Computed values

tetragonal Sr<sub>5</sub>Zn<sub>2</sub>In (space group #140)
functional: DFT-r2SCAN
indium electric field gradient (V<sub>zz</sub>): 3.13 ×10²¹ V/m²
EFG asymmetry parameter η at the In site: 0.00
In quadrupolar coupling constant C<sub>Q</sub> (absolute value): 58.4 MHz
maximum indium nuclear quadrupole resonance (NQR) frequency: 9.73 MHz

hexagonal BaAu<sub>2</sub>In (space group #194)
functional: DFT-r2SCAN
N_5d(E<sub>F</sub>) of Ba in states/(eV·Ba atom): 0.50
N_5d(E<sub>F</sub>) of Au in states/(eV·Au atom): 0.088
N_5s(E<sub>F</sub>) of In in states/(eV·In atom): 0.065
N_5p(E<sub>F</sub>) of In in states/(eV·In atom): 0.96

Ta5RhIr4 (space group P4/mmm), 193Ir Mössbauer spectrum
functional: DFT-r2SCAN
⟨δ⟩ relative to Ir metal: 0.91 mm/s

rhombohedral Cs<sub>6</sub>PbCl<sub>8</sub> (space group #148)
functional: r2SCAN+rVV10 shifted to the HSE06 gap
long-wavelength limit of the optical refractive index n<sub>∞</sub>: 1.69
high-frequency dielectric constant: 2.85
RI at 589 nm: 1.72
zero-frequency electronic birefringence Δn(0): 0.003
birefringence Δn at 589 nm: 0.003
constringence: 34

10M martensite Ni<sub>2</sub>MnGa (space group #12)
functional: DFT-r2SCAN
C44: 108 GPa
C55: 42.4 GPa
C66: 108 GPa
C15: 33.3 GPa
C25: -9.1 GPa
C35: -26.5 GPa

ZnMnScS4 (space group Imma)
functional: DFT-r2SCAN
remark: elastically unstable
C11: 137 GPa
C12: 45.1 GPa
C13: 64.5 GPa
C22: 133 GPa
C23: 67.1 GPa
C33: 109 GPa

cubic Pr<sub>3</sub>Au<sub>3</sub>Bi<sub>4</sub> (space group #220)
functional: r2SCAN+rVV10
bismuth electric field gradient (V<sub>zz</sub>): -47.1 ×10²¹ V/m²
EFG asymmetry parameter η at the Bi site: 0.00
Bi quadrupolar coupling constant C<sub>Q</sub> (absolute value): 480 MHz
maximum bismuth nuclear quadrupole resonance (NQR) frequency: 80.1 MHz

AgTcF6 (space group R-3)
functional: DFT-HSE06
calculated band-gap energy: 0.72 eV

SrCa2Sc6O12 (space group P-3)
functional: DFT-r2SCAN
Ca quadrupolar coupling constant C<sub>Q</sub> (absolute value): 3.78 MHz
maximum calcium nuclear quadrupole resonance (NQR) frequency: 0.810 MHz
scandium electric field gradient (V<sub>zz</sub>): 2.57 ×10²¹ V/m²
EFG asymmetry parameter η at the Sc site: 0.14
Sc quadrupolar coupling constant C<sub>Q</sub> (absolute value): 13.7 MHz
maximum scandium nuclear quadrupole resonance (NQR) frequency: 2.92 MHz

tetragonal La<sub>5</sub>Zn<sub>3</sub> (space group #140)
functional: DFT-r2SCAN
ρλ along the worst axis: 31.0 ×10⁻¹⁶ Ω m²
transport spin polarisation: 12 %

trigonal Cr<sub>2</sub>C (space group #164)
functional: DFT-r2SCAN
bulk modulus B<sub>0</sub>: 148 GPa

tetragonal Cs<sub>3</sub>Hg<sub>2</sub>Br<sub>5</sub>Cl<sub>2</sub> (space group #139)
functional: r2SCAN+rVV10
in-plane (ab) hole effective mass: 0.36 m_e